{"formula": "hydroxylated wurtzite ZnO(0001), with 5.6 bridging OH per nm²", "case": "reaction O-H* + In(acac)3 → O-In(acac)2* + Hacac (first ligand exchange), 1.08 nm² cell", "xc": "r2SCAN+rVV10", "remark": "crowded by its periodic images; the polar slab has an unscreened field", "d(H–O) at the TS (bond formed) [Å]": 1.00, "d(In–O) at the TS (bond formed) [Å]": 2.03, "transition-state interatomic distance of the O–H bond broken in the reaction [Å]": 1.98, "TS bond length of the shorter of the two In–O bonds that are cleaved [Å]": 2.26, "R(In-O) in the transition-state geometry, longer of the two bonds broken [Å]": 3.85, "lower bound on the imaginary frequency of the transition state [cm-1]": 75}
{"formula": "amorphous In-Ga-Zn oxide (In:Ga:Zn = 2:3:1)", "case": "Ga atom (bonded to 4 O; to 5 O without the defect; 2.45 Å from the defect) at an O vacancy holding one H (charge -1; as H on metal; the missing O was bonded to 2 In and 2 Ga; nearest metals Ga at 1.8 Å, In at 2.4 Å, Ga at 2.5 Å, In at 3.1 Å and In at 3.3 Å)", "xc": "r2SCAN", "remark": "such values missed their lab check; a learned potential made the glass; it may ionize in a larger cell; metals trap two of the electrons, and in HSE06 such forms are almost never as stable as charge +1", "gallium-71 quadrupolar coupling C_Q [MHz]": -10.5, "ηQ": 0.83}
{"formula": "sapphire (Al2O3)", "case": "N_{i} center, total magnetic moment 0 μB for q = +3 and 1 μB for q = +2", "xc": "DD-r2SCAN", "remark": "the same atoms are lower as another defect; such values missed their lab check", "Eem^vert (e⁻ capture, initial q = +3) [eV]": 1.61, "vertical photoionization energy for hole emission from charge state +3 [eV]": 8.54}
{"formula": "amorphous InGaO_x (In/Ga = 1/5)", "case": "O atom (bonded to 2 Ga; to 3 Ga without the defect; 3.54 Å from the defect) at an O vacancy holding one H (charge -1; as H on metal; the missing O was bonded to 3 Ga; nearest metals Ga at 1.8 Å, Ga at 1.8 Å, Ga at 2.6 Å, Ga at 3.4 Å and Ga at 3.5 Å)", "xc": "HSE06 on r2SCAN geometries", "remark": "such values missed their lab check; a learned potential made the glass; metals trap two of the electrons, and in HSE06 such forms are almost never as stable as charge +1; includes a lasting rearrangement of the glass; the sign means little, as η is near 1", "¹⁷O NMR quadrupolar coupling parameter C_Q [MHz]": -5.49}
{"formula": "reaction Mo(NH3)Cp2* → Mo(NH3)(Cp)* + (Cp)* on Mo/N-terminated β-Mo2N(001)", "xc": "r2SCAN+rVV10//rev-vdW-DF2", "remark": "the same calculation in rev-vdW-DF2 missed its lab check; an adsorbate's ring lies on the surface, and has nearly left its metal; the barrier may be far too high, as the path may not begin at the reactant's lowest pose; no saddle was found on the path", "top of the proposed energy profile, referenced to the adsorbed reactant [eV]": 0.57}
{"formula": "monoclinic HfO2", "sg": "P21/c", "case": "Ti on Hf's site next to interstitial N, net spin 1 μB at charge -2 and 0 μB at charge -3, in a metastable form at charge -2", "xc": "HISS", "remark": "one charge is never the lowest (negative U); the same atoms are lower as another defect; such barriers missed their lab check, and real ones can be far lower", "classical electron-capture energy barrier from the crossing of the configuration-coordinate curves, initial charge -2 [eV]": 0.45, "Marcus electron-capture barrier, q = -2 [eV]": 0.20}
{"formula": "amorphous InGaZnO4 (cooled at 270 K/ps)", "case": "Zn atom (neighbours O at 1.90, 2.00 and 2.04 Å; H at 1.66 Å; nearest metal Ga at 2.80 Å; 1.66 Å from the defect) at an O vacancy with one H 3.5 Å away (charge -1; as H on metal; the missing O was bonded to 1 In and 3 Zn; the metals nearest to the vacant site are In at 1.6 Å, In at 1.8 Å, Zn at 2.0 Å, Zn at 3.6 Å and In at 3.9 Å)", "xc": "HSE06 on r2SCAN geometries", "remark": "such values missed their lab check; a learned potential made the glass; metals trap two of the electrons, and in HSE06 such forms are almost never as stable as charge +1; includes a lasting rearrangement of the glass", "⁶⁷Zn quadrupolar coupling constant C_Q [MHz]": -22.1, "ηQ": 0.43}
{"formula": "gas-phase protolysis TaH3Cp2 + HI → TaH3CpI + CpH", "xc": "PBE0-D3(BJ)//ωB97X-D3(BJ)", "remark": "the same calculation in ωB97M-V missed its lab check on transition metals' reaction enthalpies", "reaction enthalpy ΔHr (298 K) [kJ mol⁻¹]": 80.1}